Calculated properties

Crystal  Symmetry  System  Functional  Remark  Result  experiment
CoRh2  P4_2/mnm  -  r2SCAN  -  ρ 11.03 g cm⁻³; energy relative to competing phases 142 meV per atom; cohesive energy 5.08 eV per atom; density of states at the Fermi level 1.10 per eV per atom  -
MoMn  Fd-3m  double counting: fixed, bands: r2scan, kelvin: 600  r²SCAN+DMFT at 600 K with a fixed double counting  -  smaller of the magnetic-ion shares of the valence and conduction band edge states in DMFT, taken as 0 when no gap exists or a wide band sets it 0.00 %  -
V3O4  C2/c  -  r²SCAN+U  -  ρ 4.72 g cm⁻³; energy relative to competing phases 23 meV per atom  -
ScTiCo2  Fm-3m  -  r2SCAN  -  formation energy per atom -0.3 eV per atom  -
ErFe3N4  Cmc2_1  -  r2SCAN  4f moments left out  magnetic moment per atom 0.0 μB per atom  -
Cs2Ag4CdFe6F26  Cm  -  HSE06  -  theoretical E_gap 2.2 eV  -
MnFe2CoBe8  P-4m2  -  r2SCAN  -  volume per atom 9 Å³/atom  -
La2Pd2S5  Amm2  -  r²SCAN+rVV10  -  ρ 5.41 g cm⁻³; energy relative to competing phases 50 meV per atom; cohesive energy 5.21 eV per atom  -
SrCaSc2O5  P2_1  -  r2SCAN  -  ρ 4.21 g cm⁻³; energy relative to competing phases 66 meV per atom; cohesive energy 6.39 eV per atom  -
Nb2OTe2  P2_1/m  -  r²SCAN+rVV10  -  formation energy per atom -1.2 eV per atom  -
Hf6Ti20FeC27  Fm-3m  -  r2SCAN  -  volume per atom 11 Å³/atom  -
Al2SiO5  P4_2/mnm  -  r2SCAN  -  bulk modulus K 109 GPa  Al2SiO5 (sillimanite, Pnma): bulk modulus 164 GPa (with K' = 5.0)
In7Si  Im-3m  -  r2SCAN  -  volume per atom 25 Å³/atom  -
Mn2Pd  Cmcm  -  r²SCAN+rVV10  -  site magnetic moment (max.) 3.94 μ_B; spontaneous magnetization 0.00 T; unsigned degree of spin polarisation at EF 0.00 %; energy by which FM order is favored over the best competing order -246.9 meV per magnetic atom  -
La5Mn3N8  Pmmm  -  r2SCAN  -  volume per atom 15 Å³/atom  -
HfNbSi2  P4/mbm  -  r2SCAN  -  magnetic moment per atom 0.0 μB per atom  -
Ru2O2(SO4)  P42/mbc  -  r²SCAN+rVV10  -  formation energy per atom -1.0 eV per atom  -
NiPd3Cu2  P-3m1  -  PBEsol  -  rigidity modulus 71 GPa; elastic modulus (E) 191 GPa  -
BeO  Fm-3m  (331) surface  r2SCAN  -  valence band maximum below the vacuum level 7.5 eV  -
InGaO2  P2_1/m  -  r2SCAN  -  ρ 6.45 g cm⁻³; energy relative to competing phases 35 meV per atom; cohesive energy 4.39 eV per atom; density of states at the Fermi level 0.09 per eV per atom  -
vanadium monoxide  Pmmn  -  HSE06  -  site magnetic moment (max.) 2.16 μ_B; spontaneous magnetization 0.00 T; energy by which FM order is favored over the best competing order -357 meV per magnetic atom  -
LaPd2VO6  P-1  -  r2SCAN  -  ρ 5.72 g cm⁻³; energy relative to competing phases 80 meV per atom; cohesive energy 5.51 eV per atom  -
AgCrVO4  P2_1/m  -  r²SCAN+U  -  ρ 5.87 g cm⁻³; energy relative to competing phases 60 meV per atom; density of states at the Fermi level 0.06 per eV per atom  -
Ba2MoO4  I4/mmm  bands: r2scan, kelvin: 600  r²SCAN+DMFT on the frontier bands at 600 K  -  instantaneous local moment √⟨m_z²⟩ from DMFT for the frontier bands 1.65 μ_B  -